Computed values

Crystal, Symmetry, System, Theory, Remark, Total magnetic moment per atom [Bohr magnetons per atom]
NbCo2 intermetallic, "P6_3/mmc, No. 194", ε_biax = -1.6% in the (0001) plane, rVV10, doubtful, 0.00